hybrid DFT (HSE06) run on SrCu2GeSe4 [#40] finished: computed band-gap energy = 1.69 eV
DFT (r2SCAN) run on ErCoGe2 [#63] (remark: 4f moments left out) finished: net magnetization = 0.00 Bohr magnetons per atom